Computed values

formula; system; method; remark; result
bond scission of adsorbed CO₂ that gives CO* and O* on nickel (111); -; harmonic transition-state theory on r2SCAN+rVV10//rev-vdW-DF2; the same calculation in rev-vdW-DF2 missed its lab check on barriers; "log10 of the forward rate constant in s⁻¹ (200 °C) 8.4; log10 of the forward rate constant in s⁻¹ (300 °C) 8.9; log10 of the forward rate constant in s⁻¹ (400 °C) 9.1; log10 of the backward rate constant in s⁻¹ (300 °C, per site at unit coverages) 0.1; log10 of the reaction probability per collision from the gas (300 °C) -3.2"
bare Ru(0001); inhibitor layer of aniline (bound by aniline → C6H6N* + ½ H2), 1.57 nm² cell; r2SCAN+rVV10; this method missed its lab check on layers' densities and losses; saturation coverage (until sites run out or further molecules gain over 2.0 eV less than the first) 1.9 molecules per nm²
gaseous Pt(OH)⁺; triplet, cation of: hydroxoplatinum; PBE0-D3(BJ)//ωB97X-D3(BJ); the singlet is spin-contaminated, so the true gap is probably about twice this; electronic energy of the singlet relative to the triplet 0.14 eV
the gas-phase dissociation AlCl(OMe) → AlCl + OCH3; -; ωB97M-V//ωB97X-D3(BJ); not checked against measurements; bond dissociation energy at 0 K 2.57 eV
gas-phase reaction TaF4(NEt2) → TaF4(NHEt) + C2H4; -; r2SCAN-D4//PBE0-D3(BJ); not checked against measurements; reaction enthalpy at 298 K 81.1 kJ/mol
gaseous SiFBr2I; name: dibromofluoroiodosilane; r2SCAN-D4//ωB97X-D3(BJ); not checked against measurements; "adiabatic electron affinity 1.49 eV; anion vertical detachment energy 2.82 eV"
otherwise H-passivated 4H-SiC(0001̄) surface with bilayer-high steps; "reaction SiCl2(g) → SiCl2* (addition to dangling bonds; the Si atom bridges the two sites) at an atom of a step's edge and a top atom bonded to it (bare Si and bare C), 2.62 nm² surface cell"; r2SCAN+rVV10; "this method missed its lab check on barriers; no saddle was found; the barrier from the intact adsorbed state is unknown"; activation barrier (from the start of the path) 0.00 eV
a-In-Ga-O (cation ratio In:Ga = 1:1); "Ga atom (neighbours O at 1.89, 1.93, 1.95, 2.07 and 2.31 Å; H at 1.70 Å; nearest metal In at 3.21 Å; 1.7 Å from the defect) at interstitial H (charge -1; as H on metal; nearest metals Ga at 1.7 Å, In at 2.0 Å, Ga at 2.7 Å, In at 3.3 Å and In at 3.3 Å)"; LAK ΔSCF on r2SCAN geometries; "not checked against measurements; a learned potential made the glass; usually not the lowest form at this charge; without the cell's charged background, about 0.2 eV higher per unit of positive charge"; core-level Ga 2p binding-energy shift (relative to its element's mean in the defect-free film) -0.36 eV
thermal ALD of Al3Ta on Al-terminated Al3Ta(110) from TaI5, then Al(CH3)3, then H2; doses: 10 Pa for 2 s then 100 Pa for 10 s then 100 Pa for 10 s, with 5 s purges; a mean-field microkinetic model on rev-vdW-DF2 (worse than guessing on published processes); "this model missed its lab check; growth from the precursor alone may be false; saturation is unsure, as dense layers rebuild the surface; by-products leave only because the model's crowding weakens their binding; growth, with solid C favoured; the amount may depend on the film's assumed reach; the co-reactant alone keeps depositing its own metal"; "net Al growth per cycle (400 °C) 11 atoms/nm²; net Ta growth per cycle (400 °C) 3.6 atoms/nm²"
m-HfO₂(1̄11) with 2.3 terminal and 2.3 bridging OH nm⁻², after F substitution of 1.5 OH nm⁻²; reaction OH(surface) + 1/2 F2(g) → F(surface) + 1/2 O2(g) + 1/2 H2(g), 1.31 nm² surface cell; rev-vdW-DF2//r2SCAN+rVV10; not checked against measurements; mean reaction energy (from zero up to this coverage) -0.81 eV
amorphous In-Ga-Zn-O (In:Ga:Zn = 1:2:1); "O atom (bonded to 3 In and 1 Zn; 2.91 Å from the defect) at an O vacancy holding one H (charge +1; as H on metal; the missing O was bonded to 1 In, 2 Ga and 1 Zn; nearest metals Ga at 1.8 Å, In at 2.0 Å, Ga at 2.5 Å, Zn at 2.6 Å and Ga at 3.7 Å)"; r2SCAN; "such values missed their lab check; a learned potential made the glass"; "quadrupole coupling C_Q of ¹⁷O -2.72 MHz; field-gradient asymmetry η 0.40"
polar orthorhombic (Pca21) ZrO₂ with La on 6.25% of the cation sites and F on 3.12% of the anion sites; unstressed, disorder represented by a single Zr₃₀La₂O₆₂F₂ quasirandom cell; PBEsol; not checked against measurements; "Hill bulk modulus 198 GPa; Hill shear modulus 93 GPa"
gas-phase dissociative ionization e⁻ + BH2(NEtMe) → BH2 + NEtMe⁺ (rearranged) + 2 e⁻; -; CCSD(T)//ωB97X-D3(BJ); not checked against measurements; thermochemical threshold energy at 0 K 10.86 eV
a-In-Zn-O (cation ratio In:Zn = 1:2); "In atom (neighbours O at 2.07, 2.08, 2.11, 2.16 and 2.16 Å; nearest metal Zn at 3.03 Å; 4.54 Å from the defect) at interstitial H (charge 0; as H on metal; nearest metals Zn at 1.7 Å, Zn at 1.8 Å, Zn at 2.9 Å, In at 3.1 Å and Zn at 3.2 Å)"; HSE06 on r2SCAN geometries; "a learned potential made the glass; this method's Ga and In couplings were 30 to 70% too small in two measured radicals; the isotropic part lacks core polarization; this form is never the stable one in HSE06"; "isotropic ¹¹⁵In hyperfine coupling -46.2 MHz; principal ¹¹⁵In hyperfine value (smallest in size) -43.5 MHz; principal ¹¹⁵In hyperfine value (middle in size) -46.7 MHz; principal ¹¹⁵In hyperfine value (largest in size) -48.5 MHz"
the gas-phase dissociative electron attachment e⁻ + SiCl(OEt) → SiCl + OEt⁻; -; ωB97M-V//ωB97X-D3(BJ); not checked against measurements; thermochemical threshold energy at 0 K 3.27 eV
the aqueous oxidation of the Si-H bond of Si(OSiH3)3-H (a cluster model of silicon's native oxide) by peracetic acid; 3 further explicit waters, etchant at 1 mol/L, multistep oxidation; ωB97M-V/SMD//B3LYP-D4; "this method missed its lab check; the change with temperature is unreliable"; "Gibbs energy barrier at 80 °C (largest rise from the reactants or any minimum reached first) 123.9 kJ/mol; log10 of the Eyring rate per bond in s⁻¹ (80 °C, 1 mol/L of etchant) -5.5"